Simulation summary

We ran r2SCAN on NTlZr2 MAX phase and found that its volume is 18 Å³/atom.